| compound | symmetry | theory | remark | result |
|---|---|---|---|---|
| Y$_{2}$Ru$_{3}$Ag | R$\bar{3}$m | r²SCAN | - | density 8.880 g/cm³; mean distance to the nearest neighbour 2.807 Å; lattice constant a 5.275 Å; lattice constant c 13.71 Å; mean distance from the Ag site to its 6 nearest neighbours 2.746 Å |
| HfZrCuAuSn4 | Pmm2 | r²SCAN | - | density 10.11 g/cm³; mean distance to the nearest neighbour 2.863 Å; lattice constant a 4.168 Å; lattice constant b 4.169 Å; lattice constant c 9.504 Å; mean distance from the Au site to its 12 nearest neighbours 2.968 Å |
| PbTa5Ge6 | Cmmm | r²SCAN | - | density 11.28 g/cm³; mean distance to the nearest neighbour 2.631 Å; lattice constant a 6.219 Å; lattice constant b 15.69 Å; lattice constant c 4.671 Å; mean distance from the Ta site to its 4 nearest neighbours 2.705 Å |
| SnTaS$_{2}$Te$_{2}$ | P3m1 | r2SCAN+D3(BJ) | - | density 6.752 g/cm³; mean distance to the nearest neighbour 2.649 Å; lattice constant a 3.703 Å; lattice constant c 12.82 Å; mean distance from the Sn site to its 3 nearest neighbours 2.593 Å |
| Sb$_{2}$S$_{2}$Te | I4/mmm | r²SCAN | - | density 5.630 g/cm³; mean distance to the nearest neighbour 2.856 Å; lattice constant a 4.504 Å; lattice constant c 12.66 Å; mean distance from the Sb site to its 4 nearest neighbours 2.662 Å |
| TiTe | I4$_{1}$md | r²SCAN | - | density 6.856 g/cm³; mean distance to the nearest neighbour 2.794 Å; lattice constant a 3.655 Å; lattice constant c 12.73 Å; mean distance from the Ti site to its 6 nearest neighbours 2.796 Å |
| Cs2NaCrI6 | P-3m1 | r²SCAN | - | density 4.216 g/cm³; mean distance to the nearest neighbour 3.062 Å; lattice constant a 8.214 Å; lattice constant c 7.430 Å; mean distance from the Cr site to its 6 nearest neighbours 2.781 Å |
| FeCo$_{7}$ | P$\bar{6}$m2 | PBEsol | - | density 9.289 g/cm³; mean distance to the nearest neighbour 2.451 Å; lattice constant a 4.915 Å; lattice constant c 4.003 Å; mean distance from the Fe site to its 12 nearest neighbours 2.457 Å |
| LaFe3O4 | Pm-3n | r²SCAN | - | density 6.291 g/cm³; mean distance to the nearest neighbour 2.110 Å; lattice constant a 5.804 Å; mean distance from the Fe site to its 4 nearest neighbours 2.052 Å |
| CoOF | P4$_{1}$2$_{1}$2 | r²SCAN | not the ground state | density 5.367 g/cm³; mean distance to the nearest neighbour 1.828 Å; lattice constant a 4.384 Å; lattice constant c 6.048 Å; mean distance from the Co site to its 6 nearest neighbours 1.933 Å |
| Ba$_{4}$TeSI$_{2}$ | Imma | r²SCAN | - | density 4.951 g/cm³; mean distance to the nearest neighbour 3.311 Å; lattice constant a 9.544 Å; lattice constant b 13.73 Å; lattice constant c 9.859 Å |
| NdIr2Cd | Pmma | PBEsol | - | density 13.09 g/cm³; mean distance to the nearest neighbour 2.743 Å; lattice constant a 5.265 Å; lattice constant b 4.328 Å; lattice constant c 7.137 Å; mean distance from the Ir site to its first shell of neighbours 2.783 Å |